Simulation summary

WC gives κ-AlCCo<sub>3</sub> (remark: doubtful: the average over energy may be far from the value at the Fermi level itself, and can even change the other way) a DOS within ~0.2 eV of E<sub>F</sub> of 0.529 states/eV per atom. LDA predicts that BaSb<sub>2</sub> (#11) (remark: doubtful) has a DOS within ~0.2 eV of E<sub>F</sub> of 0.134 states/eV per atom. GGA-PBE predicts that AlTa (P3m1) (on the lattice of AlW) has a DOS within ~0.2 eV of E<sub>F</sub> of 0.712 states/eV per atom. GGA-PBE gives AgSiZn (#187) a DOS within ~0.2 eV of E<sub>F</sub> of 0.228 states/eV per atom.